Simulation summary

With r2SCAN ΔSCF on HSE06 geometries, we obtain for a Hf atom (bonded to 6 O at 2.01 to 2.22 Å; 4.2 Å from the defect's centre; 1.5 Å into the amorphous HfO2 from the interface) at interstitial O (charge -2; 0.3 Å into the amorphous SiO2 from the interface) in a stack of amorphous SiO2 capped with amorphous HfO2 (remark: atoms' shifts narrowly missed their lab check; one small model of the interface; includes a wider rearrangement of the stack; atoms move off their sites; the frozen core made Hf's shifts 21% too large in test molecules) a Hf 4f BE shift vs. the same atom without the defect of -0.28 eV.
With HSE06 ΔSCF, we obtain for a Hf atom (bonded to 5 O at 1.93 to 2.77 Å and 1 Si at 2.79 Å; 1.6 Å from the defect's centre; 1.7 Å into the amorphous HfSiO4 from the interface) at an O vacancy (charge 0; 0.4 Å into the amorphous HfSiO4 from the interface) in a stack of HfSiO4 layer on the (001) surface of silicon (remark: atoms' shifts narrowly missed their lab check; one small model of the interface; the frozen core made Hf's shifts 21% too large in test molecules) a Hf 4f BE shift vs. the same atom without the defect of -0.67 eV.
Calculations on the S–Lu complex (S(O)–Lu(Hf)) in monoclinic hafnium dioxide (space group P21/c) (charge -1, on the O site with 3 Hf at 2.04 to 2.14 Å, atom: Hf with 6 O at 2.05 to 2.28 Å and 1 S at 2.37 Å, 2.4 Å from the defect) with HSE06 ΔSCF on r2SCAN geometries (remark: such values missed their lab check, which had only other elements; the frozen core may make Hf's shifts 10 to 20% too large) yield a ΔE_B(Hf 4f) relative to the perfect crystal of -0.48 eV.